DFT results

PBE+D3(BJ) gives ordered Sb2S1.5Te1.5 (space group #12) (+2% biaxial strain in the (001) plane, other dimensions held) a strain energy of 5.405 meV per atom and an average in-plane stress (tensile positive) of 1.422 GPa.